Within PBE+D3(BJ), an atomically thin sheet of 3R-MoSSe (2 ML) is found to have a mean distance to the nearest neighbour of 2.446 Å, a height between the outermost atoms of 9.403 Å and a mean spacing of the layers of 6.160 Å.
A Hf-on-vanadium substitution in VGe$_3$ [Pm$\bar{3}$n] (x_Hf = 12.5%) was studied in DFT-PBE, where its density of states within about 0.4 eV of the Fermi level equals 0.656 states/eV per atom, its spin polarisation near the Fermi level equals -8.64 %, its net spin moment of the cell equals 12.15 μB and its largest spin moment on one atom equals 1.557 μB.
Si7C [P-43m] was studied in Tersoff (force field), where its shear modulus (Hill average) equals 70.69 GPa, its Young's modulus (Hill average) equals 177.8 GPa, its energy of mixing from C and Si in the Fd-3m structure equals -33.45 meV/atom, its Poisson's ratio (Hill average) equals 0.257, its Vickers hardness (empirical estimate) equals 10.68 GPa and its longitudinal speed of sound in a polycrystal equals 9.191 km/s.
Within rev-vdW-DF2, an atomically thin sheet of rhombohedral graphite (C) [R$\bar{3}$m] (2 ML) (remark: doubtful: differences from other cells or methods may come from unequal k-meshes, smearings or other settings) is found to have a height between the outermost atoms of 3.341 Å and a mean spacing of the layers of 3.341 Å.
A neutral native P interstitial in AlGa$_2$N$_2$P [Cm] (24-atom simulation cell, with respect to the elemental phases) was studied in LAK (remark: doubtful: it includes the strain energy of another functional's geometry), where its formation energy equals 4.68 eV.
Within DFT-PBEsol, the (001) facet of W$_2$VSi$_6$ [Immm] (4.8 Å slab) is found to have a mean distance to the nearest neighbour of 2.526 Å, a distance between the film's outermost nuclei of 3.007 Å and a shortest distance between two atoms of 2.513 Å.
Within DFT-PBE, neutral O in an interstitial position in 2H-NbSe$_2$ (24-atom supercell) is found to have a density of states within about 0.4 eV of the Fermi level of 0.519 states/eV per atom.
Within DFT-PBE, a neutral Hf vacancy in rocksalt HfC [Fm$\bar{3}$m] (32-atom supercell) is found to have a density of states within about 0.4 eV of the Fermi level of 0.247 states/eV per atom.
Within DFT-PBEsol, the (001) facet of Fe$_2$Si [I4/mmm] (13.2 Å slab) is found to have a net magnetic moment of 0.96 μB/atom.
Within DFT-PBE, TiHfPb$_2$O$_6$ [Amm2] is found to have a volume of 14.0 Å³/atom.
A neutral Al vacancy (site 4 of 8) in Al$_8$TaTi$_3$ [Imm2] (24-atom simulation cell, with respect to the elemental phases) was studied in MACE-MPA-0 (machine-learned potential), where its formation energy equals 2.33 eV.
Within r²SCAN+rVV10+SOC, a Cl-on-S substitution (site 3 of 4) in NbW$_2$S$_4$Se$_2$ [Cm] (x_Cl = 12.5%) is found to have a density of states within about 0.4 eV of the Fermi level of 0.173 states/eV per atom.